According to DFT-r2SCAN, AgAl3 (P4/nmm) has a D(E) averaged from about 0.2 eV below to about 0.2 eV above EF of 0.333 states/eV per atom.

According to BEEF-vdW, a (010)-oriented surface of orthorhombic SrPtCuAl5 (Imm2) (7.3 Å film) (remark: doubtful: it includes the strain energy of another functional's geometry) has an E_surf of 1.2 J/m2.

According to DFT-PBEsol, monoclinic Na2Be5Zn3P6 (Cm) has a volume per atom of 16 Å³ per atom.

According to BEEF-vdW, the Mo_Ta^× defect in orthorhombic TaMoCo4Pt2 (Amm2) (32-atom cell) has a D(E) averaged from about 0.4 eV below to about 0.4 eV above EF of 0.841 states/eV per atom, a spin polarization near EF of -13.74 %, a net spin magnetization integrated over the cell of 10.51 μB and a largest local spin magnetic moment μ_spin of 0.847 μB.

At the DFT-r2SCAN level, a (100)-oriented surface of monoclinic In8Sn3 (C2/m) (15.3 Å film) (remark: doubtful: the cells may differ in a second way, such as a distortion that only some of them made, so their differences needn't come from the stated change) shows an E_surf of 0.3 J/m2.

According to DFT-HSE06, a (110)-oriented surface of cubic Cs2LiFeCl6 (Fm-3m) (7.1 Å film) (remark: not the ground state) has a computed E_gap of 3.3 eV.

According to DFT-HSE06, the Vac_Mo^× defect (site 3 of 5) in orthorhombic Mo12PtSi3 (Pmmm) (32-atom cell) has a D(E) averaged from about 0.4 eV below to about 0.4 eV above EF of 0.507 states/eV per atom.

At the BEEF-vdW level, FePdNi2B2 (Fmm2) shows a total magnetic moment per atom of 0.4 μB/atom.

At the DFT-r2SCAN level, the (010) surface of RuCo5Al6 (Cmmm) (6.0 Å film) shows a D(E) averaged from about 0.2 eV below to about 0.2 eV above EF of 0.750 states/eV per atom.

At the DFT-PBEsol level, cubic CuPb2 (Fm-3m) shows a computed E_gap of 0.0 eV.

At the DFT-HSE06 level, a (010)-oriented surface of monoclinic Nb2VSe4 (C2/m) (6.9 Å film) (remark: not the ground state) shows a total magnetic moment per atom of 0.4 μB/atom.

According to DFT-PBEsol, a (100)-oriented surface of tetragonal Ir3Rh (I4/mmm) (7.6 Å film) has a D(E) averaged from about 0.2 eV below to about 0.2 eV above EF of 1.537 states/eV per atom.

At the PET-MAD-S 1.6 (machine-learned potential) level, Y3Pd2Zn (P-3m1) (remark: without LO-TO splitting) shows a top zone-centre optical mode of 167 1/cm.

According to MS1, triclinic AgCu19 (P-1) has a D(E) averaged from about 0.4 eV below to about 0.4 eV above EF of 0.292 states/eV per atom.

According to PET-OMat-S (machine-learned potential), a (001)-oriented surface of MnP-type NiSi (Pnma) (13.8 Å film) has an E_surf of 1.8 J/m2.

At the DFT-r2SCAN level, monoclinic Co2PtAl4 (C2/m) shows a D(E) averaged from about 0.4 eV below to about 0.4 eV above EF of 0.408 states/eV per atom and a ΔE_mix vs. R-3m Pt3Al4 and R-3m Co3Al4 of 11.54 meV/atom.

At the DFT-PBEsol level, Pb substituting for Cu in stannite Cu2HgSnSe4 (I-42m) (1 in 8) shows a substitutional energy of 0.8 eV.

According to vdW-DF-cx, cubic RuFeIrSi (F-43m) has a total magnetic moment per atom of 1.0 μB/atom.

According to DFT-PBEsol, monoclinic LaAgCu (C2/m) has a D(E) averaged from about 0.2 eV below to about 0.2 eV above EF of 0.699 states/eV per atom, a Hill shear modulus of 16.89 GPa, a polycrystalline Young's modulus (Hill) of 47.10 GPa, a ν (Hill average) of 0.394, an aggregate compressional wave velocity VP of 3.442 km/s and an aggregate shear-wave velocity VS of 1.439 km/s.

At the DFT-HSE06 level, a (10-10)-oriented surface of trigonal Fe2Co3Ge (P-3m1) (10.3 Å film) shows a D(E) averaged from about 0.2 eV below to about 0.2 eV above EF of 0.173 states/eV per atom, a spin polarization near EF of 28.96 % and a largest local spin magnetic moment μ_spin of 3.312 μB.

At the DFT-PBEsol level, the (110) surface of GdCu (Pm-3m) (9.7 Å film) shows a D(E) averaged from about 0.2 eV below to about 0.2 eV above EF of 1.127 states/eV per atom, a spin polarization near EF of -15.83 % and a largest local spin magnetic moment μ_spin of 7.022 μB.

According to DD-PBE0, the He_i^× defect in trigonal CaBi2O6 (P-31m) (27-atom cell) has a computed maximum gap around the Fermi energy of 3.219 eV and a computed E_LUMO − E_HOMO of 3.219 eV.

At the DFT-r2SCAN level, the Vac_N^× defect (next to 2 Ni) in orthorhombic Ca2CoNiN2 (Pmmm) (24-atom cell) shows a mean radial displacement of the defect's first coordination shell (positive outward) of -0.019 Å and a largest host-atom relaxation distance of 0.029 Å.

According to MACE-MPA-0 (machine-learned potential), the Vac_Sr^× defect (site 3 of 3) in hexagonal Sr7Au3 (P6_3mc) (40-atom cell, Sr-rich) has an energy of formation of 1.0 eV.